Task: estimate the DD-PBE0 on HSE06 geometries result for Cl on O's site next to Mg on Zr's site in monoclinic ZrO2 (P21/c) (charge -2, spin 1/2, on the O site with 3 Zr at a mean 2.09 Å, about C1 symmetry, nucleus: Mg with 5 O at 1.97 to 2.25 Å and 1 Cl at 2.35 Å, part of the defect, 4.63 Å from the atom with the most spin).
Answer: quadrupole coupling eQVzz/h of ²⁵Mg -5.44 MHz and net spin on the atom (in its Voronoi cell) 0.000 electrons

Task: estimate the RPBE at r2SCAN's lattice result for the V_O–N_O complex in cuprite (Cu2O) (charge -1, Cs but nearly C3v symmetry, local vibrational mode: the 3rd highest of 3) (remark: its lab check passed, but had no case like this; the structure may be metastable in r2SCAN).
Answer: harmonic wavenumber 680 cm-1

Q: What does r²SCAN give for Nb on Mg's site in MgZn3Se4 (P-43m) (an ordered alloy)?
A: The Bader charge of the Nb atom (defect charge +3) is 1.79 e, the Bader charge of the Nb atom (defect charge +2) is 1.66 e, the Bader charge of the Nb atom (defect charge +1) is 1.46 e and the Bader charge of the Nb atom (defect charge 0) is 1.21 e.

Task: estimate the r²SCAN result for an extra C atom in amorphous Ta50Si20N30 (in one cell, at the highest saddle of the easiest endless path, with nearby atoms Si 1.89, Si 1.90, Ta 2.12, Ta 2.17, Ta 2.34 Å away) (remark: a learned potential made the glass; no mode is imaginary here, as the unstable one also moves the host).
Answer: vibrational frequency of C in the fixed host (lowest of three modes) 251 cm⁻¹, vibrational frequency of C in the fixed host (middle of three modes) 645 cm⁻¹ and vibrational frequency of C in the fixed host (highest of three modes) 703 cm⁻¹

Task: estimate the HSE06 (relaxed in HSE06) result for hydrogen interstitial defect in amorphous In-Sn-Zn oxide of metal composition In:Sn:Zn = 4:1:1 (mean value over the sites) (remark: a learned potential made the glass; not checked against measurements; only 5 of 18 sites gave a value; in r2SCAN it would probably ionise first at some sites; a larger cell would probably lower r2SCAN's barrier at most sites).
Answer: lowest single-hop barrier (charge -1, from H on metal to a hydroxyl) 0.83 eV

Task: estimate the CCSD(T)//ωB97X-D3(BJ) result for the gas-phase ligand-exchange reaction WO2Cl2 + SiF4 → WO2ClF + SiClF3 (remark: not checked against measurements; its basis overbinds saddles with such heavy atoms, so the barrier is probably too low).
Answer: activation enthalpy at 298 K (from separated reactants, singlet path) 109.6 kJ/mol

Task: estimate the r²SCAN result for C interstitial near the nitrided SiO2/4H-SiC interface on the polar (0001) and (000-1) faces (0.4 Å into the 4H-SiC from interface 1, the Si face, (0001), of 4H-SiC against nitrided SiO2, bonded to 4 Si at charge +2, bonded to 4 Si at charge -2, Fermi level at the VBM of 4H-SiC, against graphite) (remark: one site in one model; the defect moves or rebonds away from this site; not checked against measurements).
Answer: formation energy (charge +1) 3.86 eV, formation energy (charge 0) 4.82 eV, formation energy (charge -1) 6.57 eV and formation energy (charge -2) 8.94 eV

Task: estimate the RPBE on rescaled r2SCAN geometries result for sulfur trapped by the aluminum vacancy in tetragonal NbAl3 (I4/mmm) (symmetry-distinct Al site of lowest energy, 4 S–Nb and 8 S–Al contacts) (remark: not checked against measurements).
Answer: binding energy of interstitial S to the vacancy (positive if they attract, without zero-point energy) 3.84 eV and binding energy of interstitial S to the vacancy (positive if they attract, with zero-point energy from r2SCAN) 3.88 eV

Q: What does RPBE//rev-vdW-DF2 give for the reaction cyclo[C(CH2)CCHCHCH]* → cyclo[C(CH2)CCCHCH]* + H* on Al-terminated D023-ZrAl3(110)?
A: The activation barrier from the adsorbed reactant is 1.34 eV.

Task: estimate the RPBE//rev-vdW-DF2 result for O2 adsorbed on CO-precovered Ru(0001) with 9.8 CO per nm² (A = 1.02 nm²) (remark: the same calculation in rev-vdW-DF2 missed its lab check on clean surfaces).
Answer: adsorption energy (negative if bound) -0.73 eV

Task: estimate the optB88-vdW on rev-vdW-DF2 geometries result for an ordered monolayer of the phosphonic acid C11H26NO3P (R-PO(OH)2 → RPO3H* + H*, R = 11-aminoundecyl, H* on a surface anion) on pristine AlN(10-10) (2-molecule cell, 2.59 molecules/nm²) (remark: not checked against measurements; protons moved, so the layer isn't quite the equation's product).
Answer: reaction energy per molecule (from the uncoated surface and the gas, negative if favourable) -7.86 eV

Task: estimate the harmonic transition-state theory on RPBE//rev-vdW-DF2 result for the splitting of surface-bound W(CH3)6 into adsorbed W(CH2)(CH3)5 and one hydrogen adatom on the silicon-terminated (112) face of tetragonal WSi2 precovered with 6.4 chlorine atoms per square nanometer (A = 1.24 nm²) (remark: the surface itself rearranges; an adsorbed state may be short-lived; only a state on top of the layer, and a chemisorbed one may have been missed; the layer has a lower arrangement that the search missed; the layer rearranges into a higher form than its reference, and a lower one may exist; may include a further rebuilding of the surface; only an estimate, as no saddle converged; may be too fast, as any rise to the separated fragments isn't counted; the reactant is unbound in this method, so this means little).
Answer: log10 of the forward rate constant in s⁻¹ (200 °C) -11.5, log10 of the forward rate constant in s⁻¹ (300 °C) -7.6 and log10 of the forward rate constant in s⁻¹ (400 °C) -4.8

Task: estimate the PBEsol ΔSCF on r2SCAN+rVV10 geometries result for a Si atom (in F2Si; bonded to 2 F, and to 2 O of the surface) of the adsorbed product of the step O-H* + O-SiF3* → (O)2SiF2* + HF (earlier: SiF4 binds at O-H and loses F as HF) on amorphous SiO2 surface at a coverage of 4.1 OH per nm² (coverage = 0.69/nm2) (remark: its lab check passed, but had no case like this; one small patch, and a learned potential made the glass; the surface is metastable, as it has a lower form; the product may have lower forms).
Answer: core-level Si 2p3/2 binding energy (from the vacuum level of the adsorbate-free surface, calibrated to one measured line) 109.79 eV and core-level Si 2p3/2 binding-energy shift (relative to the substrate's own line) 1.20 eV

Q: What does r2SCAN on r2SCAN+rVV10 geometries give for an O atom (in H3OSi; bonded to H and Si) of reacted SiH3(OH) (split into H3OSi (on Cu) and H (on Cu)) on Cu(111) (clean surface) (coverage = 1.14/nm2) (remark: other products may be lower)?
A: The Bader charge of O (ground state) is -1.45 e, the Bader charge of O (with the core hole, counting its charge) is -0.92 e and the adsorbate's gain of Bader electrons with the core hole (which overstates the charge transfer) is 0.65.

Q: What does HSE06 on r2SCAN+rVV10 geometries give for a ZrS2/CuGaP2Se6 heterostructure (monolayer on polar monolayer) ((√3×√3)R30° on (1×1), polar layer strained to fit, with ZrS2 on its Cu-free face and its dipole pointing away from that face) (remark: not checked against measurements)?
A: The valence band offset (ZrS2's edge minus the polar layer's) is -0.661 eV, the valence band edge of ZrS2 relative to the vacuum below the polar layer is -6.736 eV, the conduction band offset (ZrS2's edge minus the polar layer's) is -0.463 eV and the conduction band edge of ZrS2 relative to the vacuum below the polar layer is -4.706 eV.

Task: estimate the HSE06 result for the Si_N–Ge_Si complex in beta-Si3N4 (charge +2, spin 1/2, on the N site with 3 Si at a mean 1.74 Å, about Cs symmetry, nucleus: Si with 3 N at 1.72 to 1.75 Å, 2.5 Å from the atom with the most spin, mean of 2 alike) (remark: the isotropic part lacks core polarization).
Answer: isotropic ²⁹Si hyperfine coupling a -214 MHz and axial ²⁹Si hyperfine coupling b (A∥ = a + 2b) -21.1 MHz

Task: estimate the HSE06 on r2SCAN+rVV10 geometries result for the perovskite compound NaTaO3 (Pnma phase, (110) film biaxially strained by -2%) (remark: not checked against measurements).
Answer: calculated band gap 4.36 eV

Task: estimate the LAK ΔSCF on r2SCAN geometries result for an In atom (with a share of the trapped electrons; neighbours O at 2.16, 2.16, 2.29 and 2.34 Å; nearest metal In at 3.08 Å; 2.77 Å from the defect) at interstitial H (charge -1; as a hydroxyl; nearest metals Zn at 2.3 Å, In at 2.5 Å, In at 2.7 Å, In at 2.8 Å and In at 2.9 Å) in a-In-Zn-O (cation ratio In:Zn = 2:1) (remark: not checked against measurements; a learned potential made the glass; it may ionize in a larger cell; metals trap two of the electrons, and in HSE06 such forms are almost never as stable as charge +1; without the cell's charged background, about 0.2 eV higher per unit of positive charge).
Answer: core-level In 3d binding-energy shift (relative to its element's mean in the defect-free film) -0.21 eV

Q: What does B2GP-PLYP-D3(BJ)//ωB97X-D3(BJ) give for the gas-phase dissociative ionization e⁻ + IrCp(NCMe) → IrCp⁺ + MeCN + 2 e⁻ (NCMe: acetonitrile) (remark: not checked against measurements)?
A: The thermochemical threshold energy at 0 K is 9.61 eV.

Q: What does DD-PBE0 on HSE06 geometries give for Ti on Hf's site next to a vacancy of O in HfO2 (Pca21) (charge -2, spin 1, on the O site with 4 Hf at a mean 2.18 Å, about C1 symmetry, nucleus: O with 2 Hf at 2.04 Å and 1 Ti at 2.19 Å, 2.19 Å from the atom with the most spin) (remark: the electron may be partly the host's own; the sign means little, as η is near 1)?
A: The quadrupole coupling eQVzz/h of ¹⁷O is -1.23 MHz.

Q: What does harmonic transition-state theory on optB88-vdW//rev-vdW-DF2 give for cyclo[CH(SiCl)CHCHCHCH]* + * → cyclo[CH(Si)CHCHCHCH]* + Cl* on Ni/Si-terminated NiSi(010), Miller indices referred to axes with b < a < c (remark: the same calculation in rev-vdW-DF2 missed its lab check on barriers)?
A: The log10 of the backward rate constant in s⁻¹ (300 °C, per site at unit coverages) is 9.4.

Task: estimate the r2SCAN on HSE06 geometries result for a Nb_Mg center in cubic MgO (Fm-3m) (charge +1, spin 1, about D4h symmetry, nucleus: O with 5 Mg at 2.06 to 2.13 Å and 1 Nb at 2.18 Å, 2.18 Å from the atom with the most spin, mean of 2 alike) (remark: in a test radical the isotropic part was over 25% off the all-electron value).
Answer: isotropic ¹⁷O hyperfine coupling a -5.55 MHz and axial ¹⁷O hyperfine coupling b (A∥ = a + 2b) 2.98 MHz

Q: What does r2SCAN on HSE06 geometries give for the V_Ga–In_Ga complex in wurtzite GaN (charge 0, spin 3/2, about Cs symmetry, nucleus: Ga with 4 N at 1.92 to 1.94 Å, 1.94 Å from the atom with the most spin, mean of 2 alike) (remark: the isotropic part lacks core polarization; in a test radical the isotropic part was over 25% off the all-electron value)?
A: The isotropic ⁶⁹Ga hyperfine coupling a is -34.0 MHz and the axial ⁶⁹Ga hyperfine coupling b (A∥ = a + 2b) is -0.28 MHz.

Q: What does r2SCAN+rVV10//rev-vdW-DF2 give for adsorbed SiH3CH3 on the silicon-terminated (10-12) surface of NbSi2 already bearing 7.8 CH3O per square nanometer (A = 1.53 nm²) (remark: a rough estimate, and no saddle; the path's top lies elsewhere)?
A: The energy to press the molecule through the layer, relative to the gas is 0.42 eV.